Formula; Symmetry; System; expt.; Functional; Remark; Calculated VBM–CBM gap [eV]
Pb3SeO6; P21/m; on the lattice of Pb3SO6; -; PBE0@PBE; -; 3.91
NiAg2Al5; Pmm2, orthorhombic; under biaxial strain of -2.4% in the (001) plane; -; PBEsol; -; 0.00
TaTi2C2Si; P-6m2; +0.8% uniaxial strain along [11-20]; -; LDA; -; 0.00
AcN; P63mc, hexagonal; -; -; HSE06; -; 0.91
tetragonal AgGaS2; -; -; band gap 2.73 eV; PBE; doubtful; 0.84
BaAgAs; P63/mmc, hexagonal; under biaxial strain of -3% in the (10-10) plane; -; HSEsol; -; 0.58
NaLiTa2O6; R32, rhombohedral; -; -; PBE; -; 3.04
Cs2BaSnI6; P4/m, tetragonal; -; -; HSE06@PBE; -; 2.13